Simulation summary

| Crystal | Case | Functional | Remark | Thermodynamic charge-state transition energy (+1/0) measured from the valence band top of amorphous InGaZnO4 [eV] |
|---|---|---|---|---|
| near-interface Al_Ga with added F in a-SiO2/a-InGaZnO4 (model 2) | 4.1 Å deep in a-InGaZnO4, measured from interface 1 | TASK | one site in one model; a metastable level in HSE06; the glass itself may hold the carrier; includes a wider rearrangement of the stack; the same calculation in HSE06 missed its lab check | 0.33 |